Calculated properties

Cs$_2$SrGeO$_4$ in P2$_1$/m was studied in DFT-r2SCAN, where its magnetic moment equals 0.00 μB/atom. La$_2$Au$_2$Cd in P4/mbm was studied in r2SCAN+rVV10, from the Fermi surface, where its average plasma frequency equals 3.88 eV. CsPd$_2$Bi$_2$ in C2/m was studied in r2SCAN+rVV10, where its magnetic moment equals 0.00 μB/atom. YMg$_2$In in P4/mmm was studied in DFT-r2SCAN, where its calculated E$_g$ equals 0.00 eV. Within an independent-particle absorption spectrum (r2SCAN, shifted to HSE06's gap), NaAsTe$_2$ in C2/c (remark: by direct transitions alone, 0.16 eV above the indirect gap) is found to have a photon energy at α = 1 × 10⁴ cm⁻¹ of 1.32 eV. Li$_2$ThAs$_2$ in P-3m1 was studied in DD-RSH-CAM with spin-orbit coupling, where its calculated DD-RSH-CAM minimum direct gap minus fundamental gap equals 0.30 eV. Within r2SCAN+rVV10, Rb3Pd2H5 in Immm is found to have a lowest principal plasma energy of 1.41 eV, a total solar absorptance of a smooth, flat surface of 66 %, a plasmonic quality factor −ε$_1$/ε$_2$ at 1064 nm of 1.37, a reflectance at 1064 nm of 46 %, a visible light transmission (VLT) at 10 nm film thickness of 82 % and a reflectance difference between polarizations at 1064 nm of 84 points. MoSn$_5$Se$_2$ in P-3m1 was studied in r2SCAN+rVV10, where its ρ equals 7.03 g/cm³, its energy relative to competing phases equals 82 meV per atom, its cohesive energy of the solid equals 3.79 eV atom⁻¹ and its DOS at the Fermi level equals 0.34 per eV per atom. Within GW (G0W0 from r2SCAN), KTl$_2$GaF$_6$ in Fm-3m (start: r²SCAN) is found to have a calculated E$_g$ of 7.75 eV. sodium tantalum oxide (NaTaO$_3$) in R3c was studied in r2SCAN, of the electrons alone, at long wavelengths, where its n equals 2.146 and its birefringence Δn equals 0.006. Within DFT-r2SCAN, Li$_2$CuP$_2$ in Immm is found to have a ρ of 3.16 g/cm³, a cohesive energy of the solid of 3.24 eV atom⁻¹ and a DOS at the Fermi level of 0.253 per eV per atom. RbBr$_2$F in Cmcm was studied in G0W0 with spin-orbit coupling, where its calculated E$_g$ equals 4.58 eV.